Simulation summary

With GGA-PBEsol, we obtain for CuMn2Se4 (space group Fd-3m) (spins parallel) a total magnetic moment per atom of 0.75 μ_B/atom.
Calculations on Ba4SrO5 (space group I4/m) with r²SCAN (remark: doubtful) yield a conduction-band effective mass of 0.52 m_0.